DFT results

cubic Sc2O3 (space group Ia-3), Al on Sc's site, charge -1, C1 but nearly S6 symmetry; PBEsol at r²SCAN's lattice; mean Al–O distance (defect Al to 5 O neighbours): 1.970 angstrom